bowieite (rhodium sesquisulfide) by r2SCAN -> ε∞ 20.5, ionic part of the relative permittivity 1.39, index of refraction (n) 4.53, refractive index anisotropy (Δn) 0.213, sub-bandgap reflectance 0.408, electronic dipole polarizability 16.3 Å³ per formula unit
orthorhombic Ca2MgCrN4 [Pmn21] by r2SCAN -> ε∞ 5.44, ionic part of the relative permittivity 6.84, index of refraction (n) 2.33, refractive index anisotropy (Δn) 0.132, sub-bandgap reflectance 0.160, electronic dipole polarizability 16.4 Å³ per formula unit
C4H8N2O6U [C2/c] by HSE06 -> ε∞ 2.84, index of refraction (n) 1.69, refractive index anisotropy (Δn) 0.216, sub-bandgap reflectance 0.065, electronic dipole polarizability 18.5 Å³ per formula unit
scheelite-type barium tungstate by r2SCAN -> ε∞ 3.27, ionic part of the relative permittivity 5.42, index of refraction (n) 1.81, refractive index anisotropy (Δn) 0.000, sub-bandgap reflectance 0.083, electronic dipole polarizability 10.4 Å³ per formula unit; vs experiment: refractive index 1.84 (tetragonal, at 1064 nm)